Simulation summary

| Formula | Space group | System | Theory | Formation energy from the elements [eV atom⁻¹] | experiment |
|---|---|---|---|---|---|
| layered hexagonal AlN | - | - | r2SCAN+rVV10 | -1.57 | AlN (wurtzite, P63mc): formation enthalpy = -318.4 kJ/mol (300 K) |
| CdSb2Br2 | P-3m1, no. 164 | no spin | rev-vdW-DF2 | -0.48 | - |
| Na3SbBr6 | R-3, no. 148 | - | r2SCAN+rVV10 | -1.31 | - |
| KBaCuO3 | Imm2, no. 44 | - | DFT (PBE) | -1.44 | - |
| Cs2MgCdCl6 | P-3m1, no. 164 | - | r2SCAN+rVV10 | -2.10 | - |
| Cs2CuScBr6 | Fm-3m, no. 225 | - | r2SCAN meta-GGA | -1.69 | - |
| YCoH3 | Pm-3m, no. 221 | - | r2SCAN meta-GGA | -0.44 | - |
| Ba2SrWO6 | Fm-3m, no. 225 | - | r2SCAN meta-GGA | -2.97 | - |
| Mg2PdPt4Zn3 | Pmmm, no. 47 | - | DFT (PBEsol) | -0.68 | - |
| TlSrPOS3 | Pnma, no. 62 | - | r2SCAN meta-GGA | -1.42 | - |
| ordered GeTe0.5Se0.5 | Cm, no. 8 | - | r2SCAN+rVV10 | -0.10 | - |
| cubic Na2S | - | - | DFT (PBEsol) | -1.07 | formation enthalpy = -372 kJ/mol (cubic, 298 K) |
| Li5Zn2Si2 | P-3m1, no. 164 | - | r2SCAN+rVV10 | -0.29 | - |
| LiBH4 | P63mc, no. 186 | - | r2SCAN meta-GGA | -0.33 | LiBH4 (Pnma): formation enthalpy = -190.8 kJ/mol (298 K) |
| Li2SnO2 | C2/c, no. 15 | - | r2SCAN+rVV10 | -1.83 | - |
| NaAsP2Se3S3 | R3, no. 146 | - | r2SCAN meta-GGA | -0.40 | - |
| Rb2Tl3InCr6O24 | P-3, no. 147 | - | r2SCAN+rVV10 | -1.73 | - |
| Ti3Fe4Si | P4/mmm, no. 123 | - | r2SCAN meta-GGA | -0.34 | - |
| NbRhP | Pnma, no. 62 | - | r2SCAN meta-GGA | -0.97 | - |
| KMgSb | F-43m | - | r2SCAN meta-GGA | -0.43 | - |
| NaICl6 | R-3 | - | r2SCAN+rVV10 | -0.73 | - |
| CsBa2I4Cl | I4/mcm, no. 140 | - | r2SCAN+rVV10 | -2.16 | - |
| CaAg2HgCl6 | R-3, no. 148 | - | r2SCAN+rVV10 | -1.32 | - |
| NaBaLaI3Br3 | P-6, no. 174 | - | r2SCAN+rVV10 | -2.04 | - |
| GeAs4S4 | I41/a | - | r2SCAN+rVV10 | -0.14 | - |
| TiCuP | P4/nmm, no. 129 | - | r2SCAN meta-GGA | -0.81 | - |
| LiBeF3 | Ama2, no. 40 | - | r2SCAN+rVV10 | -3.36 | LiBeF3 (phase not stated): formation enthalpy = -394.8 kcal/mol (298 K) |
| Ag2SnBr6 | Cm, no. 8 | - | r2SCAN+rVV10 | -0.56 | - |
| anti-Ruddlesden-Popper Ba4Sb2O | - | - | r2SCAN+rVV10 | -1.81 | - |
| LiPdCuAs | F-43m, no. 216 | - | r2SCAN meta-GGA | -0.34 | - |
| Cr3GaN | P-4m2, no. 115 | - | r2SCAN meta-GGA | -0.35 | - |
| K3(N3)2Cl | P4/mmm | - | r2SCAN meta-GGA | -0.57 | - |